Calculated properties

* Mo3VS8 (Pmm2): HSE12s density of states N(E) averaged over approximately E_F ± 0.4 eV 0.186 states/eV per atom
* FeCo2Al3 (I4/mmm), I4/mmm-ordered, unlike-pair fraction 56%: PBEsol density of states N(E) averaged over approximately E_F ± 0.4 eV 0.712 states/eV per atom, relative energy vs. P4/mmm ordering -7.445 meV atom⁻¹
* ordered Sr3Al0.5Ga0.5O (P4/mmm), P4/mmm-ordered, unlike-pair fraction 33%: r2SCAN density of states N(E) averaged over approximately E_F ± 0.4 eV 0.664 states/eV per atom, relative energy vs. Fm-3m ordering -0.410 meV atom⁻¹
* Re3Fe7Ni2Pd2 (P4mm): r2SCAN (remark: doubtful) density of states N(E) averaged over approximately E_F ± 0.4 eV 0.853 states/eV per atom, spin polarization near the Fermi level -41.54 %, largest local spin magnetic moment μ_spin 3.032 μB
* LaMnRuP2 (I-4m2): vdW-DF-C09 density of states N(E) averaged over approximately E_F ± 0.4 eV 0.709 states/eV per atom
* KV2S2O (P4/mmm), under biaxial strain of -0.8% in the (001) plane: r2SCAN density of states N(E) averaged over approximately E_F ± 0.4 eV 0.284 states/eV per atom, largest local spin magnetic moment μ_spin 1.677 μB, total energy per atom referenced to zero strain 1.837 meV atom⁻¹, half-trace of the in-plane stress tensor (compression negative) -2.074 GPa
* Mg2FeO4 (Cmmm), magnetic ordering: 120° spiral: WC density of states N(E) averaged over approximately E_F ± 0.4 eV 0.465 states/eV per atom, largest local spin magnetic moment μ_spin 1.799 μB
* Ca4V3O10 (I4/mmm): PBEsol density of states N(E) averaged over approximately E_F ± 0.4 eV 0.312 states/eV per atom, spin polarization near the Fermi level 17.83 %, largest local spin magnetic moment μ_spin 0.348 μB
* orthorhombic perovskite strontium molybdenum trioxide (Imma), under biaxial strain of -0.8% in the (001) plane: HSE03 (remark: doubtful) density of states N(E) averaged over approximately E_F ± 0.4 eV 0.319 states/eV per atom, total energy per atom referenced to zero strain 1.639 meV atom⁻¹, half-trace of the in-plane stress tensor (compression negative) -2.664 GPa
* Ru2Co8Ni (C2/m): r2SCAN density of states N(E) averaged over approximately E_F ± 0.4 eV 0.885 states/eV per atom, spin polarization near the Fermi level -54.96 %, largest local spin magnetic moment μ_spin 2.009 μB
* TaTiW2 (Fm-3m): TPSS density of states N(E) averaged over approximately E_F ± 0.4 eV 1.156 states/eV per atom
* ordered CdSn0.5Ge0.5P2 (Ama2), constrained to the Cd2SnGeAs4 lattice: r2SCAN density of states N(E) averaged over approximately E_F ± 0.4 eV 0.184 states/eV per atom
* MnFe2Si (P42/mmc): optPBE-vdW density of states N(E) averaged over approximately E_F ± 0.4 eV 0.896 states/eV per atom, spin polarization near the Fermi level 71.68 %, largest local spin magnetic moment μ_spin 2.621 μB
* PdCu15 (P-6m2): r2SCAN density of states N(E) averaged over approximately E_F ± 0.4 eV 0.335 states/eV per atom
* TaRuW2Mo2 (I4/mmm): vdW-DF-cx density of states N(E) averaged over approximately E_F ± 0.4 eV 0.992 states/eV per atom
* ordered ZrS1.25Te0.75 (Pm), constrained to the Pt4S5Te3 lattice: MS-PBEl (remark: doubtful: a control may not isolate what it is meant to, or may not be quite as described) density of states N(E) averaged over approximately E_F ± 0.4 eV 0.220 states/eV per atom
* Ga2Al3B3P8 (P-6m2): r²SCAN+D3(BJ) density of states N(E) averaged over approximately E_F ± 0.4 eV 0.311 states/eV per atom
* L12 VPd3, ↑↑↓↓ spin order: LDA density of states N(E) averaged over approximately E_F ± 0.4 eV 1.295 states/eV per atom, largest local spin magnetic moment μ_spin 0.989 μB, relative energy (FM start = 0) 91.71 meV per V atom
* In3AsSb2 (P-3m1): MN12-SX density of states N(E) averaged over approximately E_F ± 0.4 eV 0.472 states/eV per atom
* PtRu5Al6 (Cmmm): r2SCAN density of states N(E) averaged over approximately E_F ± 0.4 eV 0.547 states/eV per atom
* Ta8Ru3Zn (P4/mmm): r²SCAN+SOC density of states N(E) averaged over approximately E_F ± 0.4 eV 0.719 states/eV per atom
* RaSrCaFeS6 (F-43m), ferromagnetic (111) planes stacked antiferromagnetically: PBEsol density of states N(E) averaged over approximately E_F ± 0.4 eV 0.789 states/eV per atom, largest local spin magnetic moment μ_spin 1.972 μB, relative energy vs. the run started from ferromagnetic order 10.19 meV per Fe atom
* YGa12 (Fm-3m): HSE06 density of states N(E) averaged over approximately E_F ± 0.4 eV 0.140 states/eV per atom
* Ge7SiC8 (R3m), at 1.5 GPa: r²SCAN+rVV10 density of states N(E) averaged over approximately E_F ± 0.4 eV 0.141 states/eV per atom